Computed values

We ran a photodiode's simulation (drift-diffusion, with HSE06's gap and AMSET on r²SCAN's bands) on Mg3HgTe4 [No. 215] and found that its quantum efficiency η at λ = 355 nm is 100 %.